CuPt-type InGaP2 by DFT-PBEsol => atomic volume 23 Å3/atom
In3Ga2As5 in Imm2, (100) surface, 6.3 Å film by WC => E_vac − E_CBM 4.5 eV
aluminium antimonide, (110) face, slab thickness = 4.4 Å by DFT-HSE06 => calculated direct gap Eg,dir 2.216 eV [lab value: bulk AlSb (F-43m): smallest direct gap 2.22 eV (300 K)]
B2 CoAl in Pm-3m, (110) surface, 6.0 Å film by DFT (LDA) (remark: doubtful: it includes the strain energy of another functional's geometry) => surface energy σ 2.6 J/m^2
ZrMoS4 in Pmmn, sheet, 1 layer by DFT (LDA) (remark: doubtful: it includes the strain energy of another functional's geometry) => heat of formation -1.2 eV/atom
AgAlOSe in R3m by PBE+D3(BJ) (remark: doubtful) => electronic DOS in a window of about ±0.4 eV centered on the Fermi energy 0.230 states/eV per atom
Ti3C2Si MAX phase, silicon-site aluminum, substitution level 1/8 by DFT-r2SCAN => substitution energy 0.3 eV
titanium orthosilicate in P21 by AM05 (remark: doubtful: it includes the strain energy of another functional's geometry) => heat of formation -2.9 eV/atom
ZrTiSe4, two-dimensional structure by DFT-r2SCAN => ionization energy 5.7 eV
ZrGa2 in Cmmm, gallium-site zinc (site 2 of 3), 6.25% Zn doping by DFT-PBE => electronic DOS in a window of about ±0.4 eV centered on the Fermi energy 0.388 states/eV per atom
gallium(III) antimonide in I-4m2, (100) face, slab thickness = 11.1 Å by PET-OMat-S (machine-learned potential) => surface energy σ 0.2 J/m^2
Ga2Al3PAs4 in I-4m2, (100) face, slab thickness = 4.0 Å by DFT-PBEsol => E_vac − E_CBM 3.8 eV
TaV3Nb2N6 in P-6 by PET-OMat-S (machine-learned potential) => bulk modulus B 294 GPa
In6Se3TeS2 in Cm by PET-OMat-S+D3(BJ) (machine-learned potential) => bulk modulus B 26 GPa
Ga2AlP3 in Imm2 by PBE0@PBE => calculated energy gap 3.0 eV
SnSSe in Pm, two-dimensional structure, 2 ML by DFT (LDA) (remark: doubtful) => E_vac − E_CBM 5.4 eV
WMoGeSi3 in P4mm, (110) surface, 6.9 Å film by DFT-PBE => average nearest-neighbor distance ⟨dNN⟩ 2.541 angstrom, film thickness (nucleus to nucleus) 4.963 angstrom, minimum interatomic distance 2.493 angstrom
fluorite calcium difluoride, (111) face, slab thickness = 9.2 Å by HSE06@PBE => E_vac − E_CBM 1.0 eV
wurtzite MgS in P63mc, (10-10) surface, 3.5 Å film by DFT-r2SCAN => surface energy σ 0.5 J/m^2
Zn4GeSiO8 in P3m1, oxygen-site nitrogen (site 3 of 4), substitution level 1/16 by DFT-PBE => calculated largest energy gap near the Fermi level 1.637 eV, calculated energy gap between occupied and unoccupied states 0.000 eV
Li2TaNbO6 in R3, neutral lithium vacancy defect (site 1 of 2), vs. pure elements, 40 atoms/cell by AM05 (remark: doubtful: it includes the strain energy of another functional's geometry) => formation energy 5.6 eV
K2TaNbO6 in Fm-3m, potassium-site calcium, substitution level 1/8 by DFT-r2SCAN => unit cell dimension a 7.989 angstrom, lattice volume change on a per-atom basis -0.125 %
Sb3In2 in P-3m1, (10-11) face, slab thickness = 7.1 Å by AM05 => calculated energy gap 0.0 eV
Si7C in P-43m, silicon-site nitrogen (next to 1 C), substitution level 1/28 by DFT (LDA) => electronic DOS in a window of about ±0.4 eV centered on the Fermi energy 0.132 states/eV per atom